Computed values

monoclinic ordered Mg0.25Hg0.5Zn0.25O in Cm, #8 by MACE-MPA-0 (machine-learned potential) => arithmetic mean of the Voigt and Reuss shear moduli 23.37 GPa, Hill-averaged Young's modulus 64.94 GPa, ω_max(Γ) of the simulation cell 502.3 cm-1, ν (Hill average) 0.390, polycrystalline longitudinal sound velocity 4.110 km/s, isotropic aggregate VS 1.748 km/s
tetragonal In7 P1 Sb6 in I-4m2, #119 by SevenNet-0 (machine-learned potential) => arithmetic mean of the Voigt and Reuss shear moduli 12.85 GPa, Hill-averaged Young's modulus 34.70 GPa, elastic constant C11 55.61 GPa, elastic constant C12 26.86 GPa, elastic constant C13 32.33 GPa, elastic constant C33 53.70 GPa
NbW3MoC5 in P3m1 by PET-OMat-S (machine-learned potential) => arithmetic mean of the Voigt and Reuss shear moduli 227.3 GPa, Hill-averaged Young's modulus 559.3 GPa, elastic constant C11 625.0 GPa, elastic constant C12 193.8 GPa, elastic constant C13 163.3 GPa, elastic constant C33 840.8 GPa
HgCd3S2Te2 in P3m1 by SG4 => arithmetic mean of the Voigt and Reuss shear moduli 13.24 GPa, Hill-averaged Young's modulus 36.35 GPa, elastic constant C11 66.39 GPa, elastic constant C12 40.32 GPa, elastic constant C13 34.68 GPa, elastic constant C33 77.61 GPa
orthorhombic Al4 Rh2 Ru1 in Cmmm, #65 by PET-OMat-S (machine-learned potential) => arithmetic mean of the Voigt and Reuss shear moduli 79.31 GPa, Hill-averaged Young's modulus 203.7 GPa, ν (Hill average) 0.284, polycrystalline longitudinal sound velocity 6.334 km/s, isotropic aggregate VS 3.477 km/s, Debye temperature ΘD from the average sound velocity 467.9 K
orthorhombic Mg1 P2 Sr2 in Cmc21, #36 by PET-MAD-S 1.6+D3(BJ) (machine-learned potential) => arithmetic mean of the Voigt and Reuss shear moduli 32.15 GPa, Hill-averaged Young's modulus 78.46 GPa, ω_max(Γ) of the simulation cell 334.0 cm-1, ν (Hill average) 0.220, polycrystalline longitudinal sound velocity 5.220 km/s, isotropic aggregate VS 3.127 km/s
orthorhombic C1 N1 Ti2 V2 in Imm2, #44 by MACE-MPA-0 (machine-learned potential) => arithmetic mean of the Voigt and Reuss shear moduli 97.73 GPa, Hill-averaged Young's modulus 251.5 GPa, ν (Hill average) 0.286, polycrystalline longitudinal sound velocity 8.002 km/s, isotropic aggregate VS 4.377 km/s, Debye temperature ΘD from the average sound velocity 632.4 K
monoclinic Ga1 P1 S2 Se2 in C2, #5 by PET-OMat-S+D3(BJ) (machine-learned potential) => arithmetic mean of the Voigt and Reuss shear moduli 18.65 GPa, Hill-averaged Young's modulus 46.81 GPa, ν (Hill average) 0.255, polycrystalline longitudinal sound velocity 3.859 km/s, isotropic aggregate VS 2.213 km/s, Debye temperature ΘD from the average sound velocity 255.7 K
BaSbAsO6 in P312 by DFT-PBEsol => arithmetic mean of the Voigt and Reuss shear moduli 47.56 GPa, Hill-averaged Young's modulus 123.8 GPa, elastic constant C11 222.9 GPa, elastic constant C12 99.79 GPa, elastic constant C13 53.65 GPa
tetragonal ordered KNa0.5Li0.5S in P-4m2, #115 by DFT-PBEsol => arithmetic mean of the Voigt and Reuss shear moduli 15.18 GPa, Hill-averaged Young's modulus 38.64 GPa, elastic constant C11 51.42 GPa, elastic constant C12 12.58 GPa, elastic constant C13 20.87 GPa
rhombohedral Mg1 P2 Zr1 in R-3m, #166 by PET-OMAD-S (machine-learned potential) => arithmetic mean of the Voigt and Reuss shear moduli 43.41 GPa, Hill-averaged Young's modulus 111.4 GPa, elastic constant C11 149.3 GPa, elastic constant C12 45.54 GPa, elastic constant C13 62.60 GPa, elastic constant C33 132.4 GPa
trigonal N6 Ta2 Ti1 W3 in P3m1, #156 by PET-OMat-S (machine-learned potential) => arithmetic mean of the Voigt and Reuss shear moduli 169.3 GPa, Hill-averaged Young's modulus 432.8 GPa, elastic constant C11 584.4 GPa, elastic constant C12 177.8 GPa, elastic constant C13 199.3 GPa, elastic constant C33 609.0 GPa
half-Heusler LiCdP in F-43m by DFT-PBEsol => arithmetic mean of the Voigt and Reuss shear moduli 39.45 GPa, Hill-averaged Young's modulus 97.16 GPa, elastic constant C11 107.6 GPa, elastic constant C12 36.69 GPa, elastic constant C44 42.35 GPa
RbKIn2PbSn in Imm2 by MACE-MPA-0 (machine-learned potential) => arithmetic mean of the Voigt and Reuss shear moduli 7.61 GPa, Hill-averaged Young's modulus 19.42 GPa, ω_max(Γ) of the simulation cell 111.5 cm-1, mixing enthalpy with respect to P4mm Rb2In2PbSn and P4mm K2In2PbSn 0.879 meV per atom, ν (Hill average) 0.276, polycrystalline longitudinal sound velocity 2.200 km/s
tetragonal Cd1 Cs1 Li1 Se2 in I-4m2, #119 by MACE-MPA-0+D3(BJ) (machine-learned potential) => arithmetic mean of the Voigt and Reuss shear moduli 14.48 GPa, Hill-averaged Young's modulus 36.11 GPa, elastic constant C11 50.01 GPa, elastic constant C12 12.67 GPa, elastic constant C13 14.31 GPa, elastic constant C33 33.90 GPa
cubic As4 Sn3 Y1 in Pm-3m, #221 by PET-OMAD-S (machine-learned potential) => arithmetic mean of the Voigt and Reuss shear moduli 27.03 GPa, Hill-averaged Young's modulus 71.99 GPa, ω_max(Γ) of the simulation cell 197.9 cm-1, mixing enthalpy with respect to Fm-3m SnAs and Fm-3m YAs 74.78 meV per atom, ν (Hill average) 0.332, polycrystalline longitudinal sound velocity 4.060 km/s
tetragonal Pt3 Ta2 in I4/mmm, #139 by PET-OMat-S (machine-learned potential) => arithmetic mean of the Voigt and Reuss shear moduli 97.55 GPa, Hill-averaged Young's modulus 255.6 GPa, elastic constant C11 394.7 GPa, elastic constant C12 105.4 GPa, elastic constant C13 157.7 GPa, elastic constant C33 389.9 GPa
tetragonal Eu1 I1 O4 Y2 in P4/mmm, #123 by DFT-PBEsol => arithmetic mean of the Voigt and Reuss shear moduli 24.88 GPa, Hill-averaged Young's modulus 66.18 GPa, elastic constant C11 178.3 GPa, elastic constant C12 62.03 GPa, elastic constant C13 22.13 GPa, elastic constant C33 78.48 GPa
BaRh2GaAs in I4mm by SevenNet-0 (machine-learned potential) => arithmetic mean of the Voigt and Reuss shear moduli 18.40 GPa, Hill-averaged Young's modulus 49.45 GPa, elastic constant C11 98.63 GPa, elastic constant C12 49.90 GPa, elastic constant C13 46.77 GPa, elastic constant C33 46.76 GPa
tetragonal Ba1 Bi1 Li2 P1 in I4mm, #107 by PET-OMat-S (machine-learned potential) => arithmetic mean of the Voigt and Reuss shear moduli 31.70 GPa, Hill-averaged Young's modulus 73.30 GPa, elastic constant C11 84.69 GPa, elastic constant C12 16.90 GPa, elastic constant C13 4.75 GPa, elastic constant C33 97.48 GPa
tetragonal Au1 Ir1 Zn1 Zr1 in I-4m2, #119 by PET-OMat-S (machine-learned potential) => arithmetic mean of the Voigt and Reuss shear moduli 42.89 GPa, Hill-averaged Young's modulus 118.0 GPa, elastic constant C11 174.9 GPa, elastic constant C12 152.8 GPa, elastic constant C13 133.2 GPa, elastic constant C33 250.1 GPa
monoclinic Au1 F6 N1 O2 in P2/m, #10 by rVV10 => arithmetic mean of the Voigt and Reuss shear moduli 6.32 GPa, Hill-averaged Young's modulus 17.31 GPa, ν (Hill average) 0.370
orthorhombic I3 In1 Na2 in Immm, #71 by PET-MAD-S 1.6 (machine-learned potential) => arithmetic mean of the Voigt and Reuss shear moduli 7.49 GPa, Hill-averaged Young's modulus 19.58 GPa, ν (Hill average) 0.306, polycrystalline longitudinal sound velocity 2.541 km/s, isotropic aggregate VS 1.343 km/s, Debye temperature ΘD from the average sound velocity 135.3 K
Hg7S3Te4 in Imm2 by Stillinger-Weber (force field) => arithmetic mean of the Voigt and Reuss shear moduli 16.52 GPa, Hill-averaged Young's modulus 44.69 GPa, ν (Hill average) 0.353, polycrystalline longitudinal sound velocity 3.006 km/s, isotropic aggregate VS 1.433 km/s, Debye temperature ΘD from the average sound velocity 155.1 K